Formula; Space group; Case; Theory; Lattice thermal conductivity (a) [W/(m K)]; Lattice thermal conductivity (b) [W/(m K)]; Lattice thermal conductivity (c) [W/(m K)]
MnNaAs; P4/nmm, no. 129; T/K = 300; DFT (r2SCAN); 5.6; 5.6; 2.5